Calculated properties

Q: What does RPBE give for a single Cu adatom on a coherently strained Au bilayer on a substrate of Ru(0001) (remark: not checked against measurements; the added element's arrangement is assumed)?
A: The adatom migration barrier for hopping in the most favourable direction is 0.190 eV.

Q: What does ωB97X-D3(BJ) give for gaseous NbMe⁻ (quartet, anion of: methylniobium) (remark: a ground state's spin is unsure)?
A: The q_Hirshfeld(Nb) is -0.57 e, the Hirshfeld (stockholder) charge of the coordinated methyl group is -0.43 e, the unpaired spin population on niobium from Hirshfeld analysis is 2.93 and the Hirshfeld spin population on the methyl ligand is 0.07.

Task: estimate the r²SCAN result for WAlB [Cmcm] (remark: not checked against measurements).
Answer: λ 0.252, λtr along the a axis 0.252, λtr along the b axis 0.271, c-axis transport electron–phonon coupling constant 0.246 and logarithmically averaged phonon energy ħω_log 24.6 meV

Task: estimate the HSE06 on r²SCAN+rVV10 geometries result for AbA/CaC/AcA/CaC-stacked 4-layer MoSe2 (sites lettered from the bottom, anions in capitals) (remark: not checked against measurements).
Answer: Γ-point valence band edge referenced to the upper vacuum level -5.446 eV, layer-projected weight of the valence band maximum (VBM) on layer 1 from the bottom 14 %, layer-projected weight of the valence band maximum (VBM) on layer 2 from the bottom 43 %, layer-projected weight of the valence band maximum (VBM) on layer 3 from the bottom 36 %, layer-projected weight of the valence band maximum (VBM) on layer 4 from the bottom 8 % and vacuum-aligned CBM at fractional position 0.56 along Γ→K (top-side vacuum reference) -3.911 eV